DFT results

At the rev-vdW-DF2 level, a bilayer of BiTeBr (Te-Bi-Br from the bottom) in AbC CbA stacking (sites lettered from the bottom, anions in capitals) (remark: not checked against measurements) shows an electrostatic potential step (vacuum above minus below) of -1541.2 mV.